Computed values

α-quartz SiO$_2$ (P3$_2$21), complex formed by F at an interstitial site and F at an interstitial site, charge -1, spin 1/2, about C1 symmetry, nucleus: O with 2 Si at 1.66 to 1.85 Å, with the most spin by PBEsol on HSE06 geometries (remark: this charge is never the stable one; HSE06, which gave the structure, may spread the hole too far; the sign means little, as η is near 1) -> nuclear quadrupole coupling constant of ¹⁷O -5.53 MHz
monoclinic HfO$_2$, complex formed by a missing O atom and Ti replacing Hf, charge -2, spin 1, on the O site with 4 Hf at a mean 2.20 Å, about C1 symmetry, nucleus: O with 2 Hf at 1.98 to 2.04 Å and 1 Ti at 2.17 Å, 2.17 Å from the atom with the most spin by DD-PBE0 on HSE06 geometries (remark: the sign means little, as η is near 1) -> nuclear quadrupole coupling constant of ¹⁷O 0.60 MHz